An H atom (of a hydroxyl; nearest O at 0.982 and 1.83 Å; its O has Ga at 1.85 Å (which has 4 O), Zn at 2.12 Å (4 O)) at interstitial H (charge +1; as a hydroxyl; nearest metals Ga at 2.3 Å, Zn at 2.4 Å, Zn at 2.8 Å, Ga at 3.0 Å and Ga at 3.3 Å) in amorphous Ga-Zn oxide (Ga:Zn = 5:1) was studied in HSE06 on r2SCAN geometries (remark: such values missed their lab check, which had only other elements; a learned potential made the glass), where its ²H QCC (C_Q) equals 0.240 MHz and its asymmetry parameter η of the electric field gradient tensor equals 0.11.
Within LAK on r2SCAN geometries, an H atom (neighbours In at 1.84 Å (which has 4 O), In at 1.94 Å (5 O); nearest O at 2.70 and 2.71 Å; H at 2.29 Å) at an O vacancy holding two H (charge 0; as two H on metals; the missing O was bonded to 2 In and 2 Zn; nearest metals In at 2.1 Å, Zn at 2.3 Å, In at 2.4 Å, Zn at 2.6 Å and Zn at 3.7 Å) in amorphous 5:1:3 indium-gallium-zinc oxide (remark: such values missed their lab check, which had only other elements; a learned potential made the glass) is found to have a ²H QCC (C_Q) of 0.065 MHz and an asymmetry parameter η of the electric field gradient tensor of 0.15.